| Formula | Symmetry | System | Theory | Remark | Vacuum work function [eV] |
|---|---|---|---|---|---|
| Cr2Al | P-3m1 | (10-10) surface, 3.5 Å film | HISS | doubtful | 3.81 |
| YPt2Ge | Pnma | (110) surface, 7.6 Å film | PBEsol | - | 4.27 |
| Ta-Fe-Rh compound Ta4FeRh | P4/mcc | (101) face, 7.8 Å film | r2SCAN | - | 4.33 |
| Ta-Pt-Ni compound Ta4PtNi | P4/mcc | (101) face, 5.9 Å film | HSE06 | - | 4.30 |
| Ni3B (nickel boride) | Cmcm | (100) face, 5.4 Å film | LDA | - | 5.06 |
| Mg-Pd-Sn compound Mg8Pd2Sn3 | Cmmm | (100) face, 13.0 Å film | HSE06 | - | 3.89 |
| RhNi | I41/amd | (100) surface, 3.6 Å film | LDA | doubtful | 5.50 |
| Pt-Ni-Cu-Al compound PtNi4CuAl4 | Amm2 | (010) face, 7.6 Å film | HSE06 | - | 4.77 |